Calculated properties

- Hf(NMe2)4 adsorbed on GaN(0001), with NH2 on three in four of the top Ga atoms and NH3 on the rest, 0.95 intact molecules per nm²: r2SCAN+rVV10 (remark: the slab has an unscreened polarization field) deformation energy of the surface 0.01 eV, E_def(adsorbate) 0.11 eV, E_int between the deformed adsorbate and surface -0.83 eV, Ec^nl contribution to E_ads -0.60 eV
- the gas-phase ion-pair formation e⁻ + HfCpMe2 → HfMe2⁺ + Cp⁻ + e⁻: B2GP-PLYP-D3(BJ)//ωB97X-D3(BJ) (remark: not checked against measurements) thermodynamic threshold energy at 0 K 9.07 eV